PBE0-D3(BJ)//ωB97X-D3(BJ) gives the gas-phase dissociation InF3(SMe2) → InF3 + Me2S (remark: not checked against measurements) a bond strength (BDE, 0 K) of 1.32 eV.